Calculated properties

Ag₂AsPSe₂ (space group P2₁/m), 1 + 1 superlattice
functional: TASK
remark: doubtful: the average over energy may be far from the value at the Fermi level itself, and can even change the other way
mean density of states in a window of roughly ±0.4 eV centred on E_F: 0.140 states/eV per atom

hcp Sn
functional: TPSS
mean density of states in a window of roughly ±0.4 eV centred on E_F: 0.538 states/eV per atom

Ti6TeS (space group Amm2), 1 + 1 superlattice
functional: r2SCAN+SOC
mean density of states in a window of roughly ±0.4 eV centred on E_F: 0.819 states/eV per atom

W₂HfVS₈ (space group Pma2), 2 + 2 superlattice
functional: TASK
remark: doubtful: the average over energy may be far from the value at the Fermi level itself, and can even change the other way
mean density of states in a window of roughly ±0.4 eV centred on E_F: 0.404 states/eV per atom

MoWB (space group P4/mbm), 1 + 1 superlattice
functional: HSE
mean density of states in a window of roughly ±0.4 eV centred on E_F: 0.439 states/eV per atom

ZnSnTe₂ (space group R3̄m), 1 + 1 superlattice
functional: LDA
mean density of states in a window of roughly ±0.4 eV centred on E_F: 0.307 states/eV per atom

FeCo₂Ni₂ (space group P4/m), 1 + 1 superlattice
functional: BLYP
mean density of states in a window of roughly ±0.4 eV centred on E_F: 1.019 states/eV per atom
spin polarization P close to the Fermi level: -57.87 %
largest single-site spin moment (m_max): 2.626 μ_B

NbSeS (space group R3m), 2 + 2 superlattice
functional: HSE12
mean density of states in a window of roughly ±0.4 eV centred on E_F: 0.571 states/eV per atom

RuSiTe₄ (space group Pca2₁), 2 + 2 superlattice
functional: r²SCAN
mean density of states in a window of roughly ±0.4 eV centred on E_F: 0.348 states/eV per atom

SnSb (space group Pmna), 4 + 4 superlattice
functional: rSCAN
mean density of states in a window of roughly ±0.4 eV centred on E_F: 0.463 states/eV per atom

LaScAl₄ (space group F4̄3m), 1 + 1 superlattice
functional: rSCAN
mean density of states in a window of roughly ±0.4 eV centred on E_F: 0.568 states/eV per atom

Sc₂BiSb (space group P3m1), 2 + 2 superlattice
functional: rVV10
mean density of states in a window of roughly ±0.4 eV centred on E_F: 0.276 states/eV per atom